Simulation summary

formula	symmetry	theory	result
Ga₂MnO₄	I-4, tetragonal	EV93	theoretical band gap 1.07 eV
ZrRh3B	Pm-3m	MACE-MPA-0 (machine-learned potential)	lowest ω_opt(Γ) (< 0 if imaginary) 119.8 cm⁻¹
AuYSrSeTe₂	Cmcm, orthorhombic	HSE06 hybrid DFT	formation energy -1.47 eV/atom
ScYS₂	P4/mmm, tetragonal	DFT (PBEsol)	atomic volume 18.9 Å³ per atom